Calculated properties

crystal & case & functional & remark & result \\
\hline
a-In-Ga-O (cation ratio In:Ga = 2:1) & O atom (neighbours Ga at 1.99 Å (which has 4 O), In at 2.16 Å (5 O), In at 2.20 Å (5 O), In at 2.28 Å (4 O); 3.99 Å from the defect) at an O vacancy (charge 0; the missing O was bonded to 3 In; nearest metals In at 1.7 Å, In at 2.0 Å, In at 2.2 Å, In at 3.2 Å and In at 3.3 Å), 1 eV broadening, energies calibrated against the measured ZnO peak & r²SCAN with half a core hole & such values missed their lab check; a learned potential made the glass & O K-edge XANES onset energy at σ = 0.25 Mb 531.44 eV; O K-edge XAS intensity-weighted average energy (IWAE, 528–548 eV) 538.27 eV; O K-edge XAS peak position (1st of 2 peaks) 535.7 eV; E_peak (O K-edge XAS, 2nd of 2 peaks) 540.2 eV \\
a-In-Ga-O (cation ratio In:Ga = 1:2) & O atom (neighbours Ga at 1.85 Å (which has 4 O), Ga at 1.93 Å (5 O), Ga at 1.93 Å (5 O); 3.09 Å from the defect) at an O vacancy (charge 0; the missing O was bonded to 3 Ga; nearest metals Ga at 1.6 Å, Ga at 1.7 Å, Ga at 2.3 Å, Ga at 2.9 Å and Ga at 3.1 Å), 1 eV broadening, energies calibrated against the measured ZnO peak & r²SCAN with a full core hole & such values missed their lab check; a learned potential made the glass & O K-edge XANES onset energy at σ = 0.25 Mb 532.31 eV; O K-edge XAS intensity-weighted average energy (IWAE, 528–548 eV) 539.08 eV; O K-edge XAS peak position (1st of 3 peaks) 534.7 eV; E_peak (O K-edge XAS, 2nd of 3 peaks) 541.6 eV; oxygen K-edge NEXAFS peak position (3rd peak out of 3) 545.7 eV \\
a-Ga-Zn-O (cation ratio Ga:Zn = 5:1) & O atom (of a hydroxyl; neighbours Ga at 1.92 Å (which has 4 O), Ga at 1.95 Å (5 O); H at 0.993 Å; 0.99 Å from the defect) at interstitial H (charge +1; as a hydroxyl; nearest metals Ga at 2.3 Å, Ga at 2.4 Å, Ga at 2.7 Å, Ga at 2.9 Å and Ga at 3.0 Å), 1 eV broadening, energies calibrated against the measured ZnO peak & r²SCAN with half a core hole & such values missed their lab check; a learned potential made the glass & O K-edge XANES onset energy at σ = 0.25 Mb 534.28 eV; O K-edge XAS intensity-weighted average energy (IWAE, 528–548 eV) 540.40 eV; O K-edge XAS peak position (1st of 3 peaks) 535.9 eV; E_peak (O K-edge XAS, 2nd of 3 peaks) 539.5 eV; oxygen K-edge NEXAFS peak position (3rd peak out of 3) 542.2 eV \\
a-Ga2O3 & O atom (neighbours Ga at 1.79 Å (which has 4 O), Ga at 1.88 Å (5 O), Ga at 1.99 Å (5 O); 1.44 Å from the defect) at an O vacancy (charge +2; the missing O was bonded to 3 Ga; nearest metals Ga at 1.6 Å, Ga at 2.1 Å, Ga at 2.2 Å, Ga at 3.1 Å and Ga at 3.3 Å), 1 eV broadening, energies calibrated against the measured ZnO peak & LAK with a full core hole on r²SCAN geometries & such values missed their lab check; a learned potential made the glass; includes a lasting rearrangement of the glass & O K-edge XANES onset energy at σ = 0.25 Mb 532.98 eV; O K-edge XAS intensity-weighted average energy (IWAE, 528–548 eV) 538.89 eV; O K-edge XAS peak position (1st of 3 peaks) 534.9 eV; E_peak (O K-edge XAS, 2nd of 3 peaks) 541.4 eV; oxygen K-edge NEXAFS peak position (3rd peak out of 3) 545.9 eV \\